{"formula": "In2NbVO8", "sg": "P2", "xc": "GGA-PBEsol", "remark": "doubtful: the cell and its end members may not have kept one structure", "energy relative to the composition-weighted average of InNbO4 and InVO4 in their P2/c forms [meV atom⁻¹]": 7.028}